| Compound | Space group | Case | Theory | Remark | Result |
|---|---|---|---|---|---|
| adsorbed CH₂CHC on the Ni-terminated (100) surface of δ-Ni₂Si (axis convention b < a < c) | - | - | rev-vdW-DF2 | this method missed its lab check | E_f (vs. CH₄(g), H₂(g)) 3.31 eV |
| the gas-phase reaction SnH3(vinyl) → SnH3 + vinyl | - | - | ωB97M(2)//PBE0-D3(BJ) | not checked against measurements | BDE_298 321.8 kJ/mol |
| N vacancy close to the GaN(0001)/Al₂O₃ interface | - | in GaN, 1.5 Å from interface 1 (GaN (0001), Ga face, against Al₂O₃), 4 Ga neighbours | r²SCAN | one site in one model; shallow levels aren't counted; the defect moves or rebonds away from this site; includes a wider rearrangement of the stack | energetically favoured charge state with EF at the top of the GaN valence band 3 e; favored charge state under n-type-limit conditions, EF = EC of GaN 1 e |
| hcp Ru (213̄1) twin boundary, W segregant | - | solute coverage of one atom per 0.93 nm² | RPBE | only its sign in r2SCAN was checked against measurements | free-surface minus interface segregation energy per solute atom (Rice-Wang, negative = embrittling), with the solute at its as-cleaved surface site 0.50 eV |
| nitrided SiO₂/Si(001) | - | N atom (bonded to 3 Si at 1.74 to 1.79 Å; 3.2 Å from the defect's centre; 2.1 Å into the amorphous SiO2 from the interface) at a Si dangling bond (backed by three Si, a centre of the Pb family) (charge -1; 1.0 Å into the Si from the interface) in a stack | HSE06 ΔSCF | atoms' shifts narrowly missed their lab check; one small model of the interface | N 1s core-level shift relative to the same atom in the defect-free structure -0.76 eV |
| reaction Co(iPr-amd)* → Co(CH3CH(CH2)NC(CH3)NCH(CH3)CH3)* + H* on Co/Si-terminated CoSi(100) | - | iPr-amd: N,N'-diisopropylacetamidinate | rev-vdW-DF2 | this method missed its lab check | forward barrier Ea,fwd, referenced to the adsorbed reactant 1.00 eV |
| WC | P-6m2 | H migration by the interstitial mechanism | r²SCAN | not checked against measurements | 3D migration energy barrier Em without zero-point correction 1.42 eV; zero-point-corrected energy barrier to three-dimensional migration 1.44 eV |
| bare Cu(111) slab | - | reaction HfCp(NMe2)3 → C11H22HfN3* + H* (by C-H scission; HfCp(NMe2)3 = (cyclopentadienyl)tris(dimethylamido)hafnium) at a full inhibitor layer of pyridine (bound by pyridine → C5H4N* + ½ H2; 4.7 per nm²), less one molecule per cell,, 1.48 nm² surface unit cell | r2SCAN+rVV10 | - | d(C–H) of the reacting pair at the TS 2.04 Å; d(H–Cu) of the reacting pair at the TS 1.82 Å; d(C–Cu) of the reacting pair at the TS 2.99 Å |
| m-hafnia | - | Mo_Hf, in the q = +2 charge state | r²SCAN | such values missed their lab check | ΔEB(O 1s) w.r.t. perfect bulk (initial-state approx., 1 atom, 2.3 Å from defect center) 0.46 eV; ΔEB(O 1s) w.r.t. perfect bulk (initial-state approx., 1 atom, 3.6 Å from defect center) 0.33 eV; ΔEB(O 1s) w.r.t. perfect bulk (initial-state approx., 1 atom, 4.4 Å from defect center) 0.56 eV |
| amorphous Si3N4 with 4.3 NH2 and 4.3 NH per nm² | - | reaction N-H* + Mo(NtBu)2(NMe2)2 → N-Mo(NtBu)2(NMe2)* + HNMe2 (Mo(NtBu)2(NMe2)2 = bis(tert-butylimido)bis(dimethylamido)molybdenum) at a full inhibitor layer of acetylacetone (enol) (bound by Hacac + NH2* → C5H7O2* + NH3; 3.4 per nm²), less one molecule per cell,, 1.16 nm² cell | ωB97M-V//r2SCAN+rVV10 | not checked against measurements; crowded by its periodic images; from a constrained structure, not a true saddle; its edge-sharing tetrahedra may be unusually reactive; one patch of a glass that a learned potential made; the slab has a lower form | reaction barrier from the adsorbed state 3.29 eV |
| F_O in amorphous In-Ga-Zn-O (In:Ga:Zn = 3:2:1) | - | O site originally coordinated by Ga (1.97 Å) and three In (2.12, 2.19 and 2.22 Å) | r²SCAN | a learned potential made the glass; not checked against measurements; one site in one model; in a larger cell the conduction band may take its electrons | (+1/−1) level's depth below the conduction band minimum -1.52 eV |
| the aqueous oxidation of the Si-Si bond of Si(SiH3)(OH)F-SiH3 (a cluster model of silicon) by H2O2 | - | 3 further explicit waters, etchant at 1 mol/L, multistep oxidation | ωB97M-V/C-PCM//B3LYP-D4 | this method missed its lab check | complexation free energy at 25 °C (reactant complex minus separated reactants) 22.8 kJ/mol; free energy of the adduct intermediate relative to the isolated reactants at 25 °C 56.9 kJ/mol; Gibbs free energy change from the separate reactants to transition state 2 (Si–O bond formation, Si–Si and O–O bond rupture, H transfer) at 25 °C 91.3 kJ/mol; ΔG(separated reactants → product complex) at 25 °C -533.3 kJ/mol |
| gas-phase reaction WCl5 + cyclo[NHSiH2NHSiH2] → W(NHSiH2NHSiH2Cl)Cl4 | - | second reactant: a molecular model of a silazane ring of two Si; surface modeled: silicon nitride | r2SCAN-D4//ωB97X-D3(BJ) | not checked against measurements; a structure keeps a stray imaginary mode; strong spin-orbit coupling is left out | enthalpy of the doublet transition state relative to the separated reactants at 298 K -58.5 kJ/mol |
| SiH(NMe2)3 adsorbed on dried amorphous SiO2, with strained, exposed Si and 1.4 free OH per nm² | - | coverage 0.69 per nm², intact | ωB97M-V//r2SCAN+rVV10 | the same calculation in r2SCAN+rVV10 missed its lab check; one small patch, and a learned potential made the glass; the surface is metastable, as it has a lower form; at best metastable, as a reacted form is lower in r2SCAN+rVV10 | adsorption energy, negative when adsorption is favourable -1.84 eV |
| the gas-phase reaction ZrCp(NMe2)3 + H2O → Zr(NMe2)3(OH) + CpH | - | - | PBE0-D3(BJ) | not checked against measurements | reaction enthalpy at 298 K 27.7 kJ/mol; entropy of reaction at 298 K and 1 bar 66 J/(mol K) |
| non-crystalline InGaZnO₄ formed by cooling at 270 kelvin per picosecond | - | O atom (bonded to 2 In and 2 Ga; 3.33 Å from the defect) at an O vacancy holding one H (charge +1; as H on metal; the missing O was bonded to 2 In and 1 Zn; nearest metals Zn at 1.9 Å, In at 2.1 Å, In at 2.3 Å, Ga at 3.2 Å and Ga at 3.3 Å) | HSE06 on r2SCAN geometries | such values missed their lab check; a learned potential made the glass | ¹⁷O quadrupolar coupling constant C_Q 3.57 MHz |